Calculated properties

compound & system & method & remark & result \\
\hline
amorphous InGaZnO4 with a low mass density of 5.53 g cm⁻³ & O atom (bonded to 1 Ga and 2 Zn; 2.78 Å from the defect) at an O vacancy holding two H (charge +2; as one H on metal and a hydroxyl; the missing O was bonded to 2 In, 1 Ga and 1 Zn; nearest metals Ga at 1.7 Å, Zn at 2.0 Å, In at 2.6 Å, In at 2.9 Å and Ga at 3.1 Å) & HSE06 on r2SCAN geometries & such values missed their lab check; a learned potential made the glass; the sign means little, as η is near 1 & ¹⁷O quadrupole coupling C_Q (eQV_zz/h) -5.46 MHz \\
amorphous Ga-Zn mixed oxide with a molar Ga-to-Zn ratio of 1:2 & O atom (bonded to 1 Ga and 2 Zn at 1.80 to 1.96 Å), melt-quench model no. 2, without defects & r2SCAN with semicore states & such values missed their lab check; a learned potential made the glass & ¹⁷O quadrupole coupling C_Q (eQV_zz/h) 5.68 MHz \\
amorphous In-Zn mixed oxide with a molar In-to-Zn ratio of 1:3 & O atom (bonded to 1 In and 3 Zn; 3.57 Å from the defect) at interstitial H (charge -1; as a hydroxyl; nearest metals Zn at 2.3 Å, Zn at 2.4 Å, Zn at 2.5 Å, Zn at 2.7 Å and Zn at 2.9 Å) & HSE06 on r2SCAN geometries & such values missed their lab check; a learned potential made the glass; it may ionize in a larger cell; metals trap two of the electrons, and in HSE06 such forms are almost never as stable as charge +1; includes a lasting rearrangement of the glass & ¹⁷O quadrupole coupling C_Q (eQV_zz/h) -2.94 MHz \\
amorphous In-Ga-Zn oxide (In:Ga:Zn = 2:1:1) & O atom (bonded to 1 In, 1 Ga and 1 Zn; to 1 In, 1 Ga and 2 Zn without the defect; 1.82 Å from the defect) at an O vacancy (charge +2; the missing O was bonded to 2 In and 2 Zn; nearest metals Zn at 2.2 Å, Zn at 2.4 Å, In at 2.5 Å, In at 2.7 Å and Ga at 2.9 Å) & LAK on r2SCAN geometries & such values missed their lab check; a learned potential made the glass; includes a lasting rearrangement of the glass & ¹⁷O quadrupole coupling C_Q (eQV_zz/h) 4.63 MHz \\
amorphous In-Ga mixed oxide with a molar In-to-Ga ratio of 3:1 & O atom (bonded to 3 In at 2.03 to 2.10 Å), melt-quench model no. 4, without defects & LAK on r2SCAN geometries & such values missed their lab check; a learned potential made the glass & ¹⁷O quadrupole coupling C_Q (eQV_zz/h) 4.88 MHz \\
amorphous In-Ga mixed oxide with a molar In-to-Ga ratio of 1:1 & O atom (bonded to 2 In and 2 Ga at 1.90 to 2.15 Å), melt-quench model no. 2, without defects & HSE06 on r2SCAN geometries & such values missed their lab check; a learned potential made the glass & ¹⁷O quadrupole coupling C_Q (eQV_zz/h) 1.75 MHz \\
amorphous In2O3 & O atom (bonded to 4 In; 3.64 Å from the defect) at interstitial H (charge +1; as a hydroxyl; nearest metals In at 2.5 Å, In at 2.5 Å, In at 2.6 Å, In at 2.7 Å and In at 2.8 Å) & r²SCAN & such values missed their lab check; a learned potential made the glass & ¹⁷O quadrupole coupling C_Q (eQV_zz/h) -3.15 MHz; EFG asymmetry parameter η 0.59 \\
amorphous phase of In-Ga-Zn-O with 1:3:2 cation stoichiometry & O atom (bonded to 3 Ga; 2.78 Å from the defect) at an O vacancy holding one H (charge -1; as H on metal; the missing O was bonded to 3 Ga; nearest metals Ga at 1.6 Å, Ga at 1.8 Å, Ga at 2.1 Å, Ga at 3.4 Å and Ga at 3.6 Å) & r²SCAN & such values missed their lab check; a learned potential made the glass; metals trap two of the electrons, and in HSE06 such forms are almost never as stable as charge +1 & ¹⁷O quadrupole coupling C_Q (eQV_zz/h) 4.63 MHz; EFG asymmetry parameter η 0.13 \\
amorphous phase of In-Ga-Zn-O with 1:3:6 cation stoichiometry & O atom (bonded to 1 Ga and 3 Zn; 3.16 Å from the defect) at an O vacancy holding two H (charge +2; as one H on metal and a hydroxyl; the missing O was bonded to 1 Ga and 3 Zn; nearest metals Ga at 1.8 Å, Zn at 2.1 Å, Zn at 2.3 Å, Zn at 2.8 Å and Zn at 3.3 Å) & LAK on r2SCAN geometries & such values missed their lab check; a learned potential made the glass; the structure isn't a minimum in HSE06 & ¹⁷O quadrupole coupling C_Q (eQV_zz/h) 3.49 MHz \\
amorphous Ga-Zn mixed oxide with a molar Ga-to-Zn ratio of 2:1 & O atom (bonded to 3 Ga at 1.80 to 2.17 Å), melt-quench model no. 1, without defects & LAK on r2SCAN geometries & such values missed their lab check; a learned potential made the glass & ¹⁷O quadrupole coupling C_Q (eQV_zz/h) 5.02 MHz \\
amorphous In-Ga oxide (In:Ga = 2:1) & O atom (neighbours Ga at 1.88 Å (which has 4 O), Ga at 1.90 Å (4 O), In at 2.13 Å (5 O); 2.63 Å from the defect) at interstitial H (charge -1; as H on metal; nearest metals In at 1.9 Å, Ga at 2.4 Å, In at 2.6 Å, Ga at 2.9 Å and In at 3.0 Å) & r²SCAN & such values missed their lab check; a learned potential made the glass; usually not the lowest form at this charge & ¹⁷O quadrupole coupling C_Q (eQV_zz/h) -4.25 MHz; EFG asymmetry parameter η 0.44 \\
amorphous phase of In-Ga-Zn-O with 1:1:2 cation stoichiometry & O atom (bonded to 3 In and 1 Zn at 1.91 to 2.25 Å), melt-quench model no. 5, without defects & LAK on r2SCAN geometries & such values missed their lab check; a learned potential made the glass & ¹⁷O quadrupole coupling C_Q (eQV_zz/h) -0.77 MHz \\